LDA gives GeSi3 in R3m a volume of 20.1 Å³/atom.

r²SCAN predicts that Ta₆CAsN₄ in Pm has a DOS near EF (about ±0.4 eV) of 0.192 states/eV per atom.

SevenNet-0 (machine-learned potential) gives MnVSb₂Br₂ in Pm (remark: doubtful: it relaxed to a cell whose proportions differ from the given one's by over 8%; without LO-TO splitting) a highest optical phonon frequency at Γ of 244 cm^-1.

PBEsol gives Al3In in I4/mmm a lattice parameter a of 4.231 Å, a unit cell dimension c of 8.328 Å, a crystallographic density Dx of 4.361 g cm⁻³, a mean NN distance of 2.968 Å, a smallest first-neighbour distance of aluminum of 2.968 Å and a maximum distance from Al to its first-shell neighbors of 2.992 Å.